Simulation summary

| formula | symmetry | functional | remark | result |
|---|---|---|---|---|
| Lu7Y8RuO16(O2)8(001) | Cm | r²SCAN | may be polar | surface energy γ 0.9 J m⁻² |
| Ba5Si2N6 | P212121 | r²SCAN | - | formation energy from the elements -1.1 eV per atom |